DFT results

Crystal  Space group  System  Method  Remark  Vertical photoionization energy (hole release from charge +1) [eV]
monoclinic HfO2  P21/c  interstitial F, net spin 2 μB at charge +1 and 1 μB at charge 0, in a metastable form at charge 0  HISS  the same atoms are lower as another defect; the host also self-traps holes; such values missed their lab check  2.84